DFT results

When titanium at the hafnium position (TiHf) in ferroelectric orthorhombic HfO2 (charge -1, spin 1/2, about C1 symmetry, nucleus: Hf with 7 O at 2.05 to 2.29 Å, 3.37 Å from the atom with the most spin) is calculated with PBEsol on HSE06 geometries (remark: hardly checked against measurements for such a metal; the electron may be partly the host's own; the isotropic part lacks core polarization), the isotropic ¹⁷⁷Hf hyperfine coupling a is 8.03 MHz and the axial ¹⁷⁷Hf hyperfine coupling b (A∥ = a + 2b) is -0.28 MHz.